crystal & space group & theory & modulus of rigidity (Hill average) [GPa] & VRH Young's modulus [GPa] & Poisson's ratio (Hill) & polycrystalline longitudinal elastic wave velocity v$_{l}$ [km s⁻¹] & polycrystalline shear wave velocity [km s⁻¹] & θ$_{D}$ from the mean sound velocity [K] \\
\hline
monoclinic Ba$_{2}$InSnP & P2$_{1}$/m & SevenNet-0 (machine-learned potential) & 11.06 & 29.13 & 0.317 & 2.827 & 1.463 & 149.6 \\